According to r²SCAN on HSE06 geometries, B on Si's site next to S on O's site in alpha-quartz SiO2 (P3221) (charge +2, spin 1/2, about C1 symmetry) has a combined contribution of all boron atoms to the net spin magnetisation of 0.00 electrons, a combined contribution of all oxygen atoms to the net spin magnetisation of 0.30 electrons, a combined contribution of all sulfur atoms to the net spin magnetisation of 0.70 electrons and a combined contribution of all silicon atoms to the net spin magnetisation of 0.00 electrons.